Computed values

1. Cd₃SeS₂ (#43): HSE06 theoretical band gap E_g 1.89 eV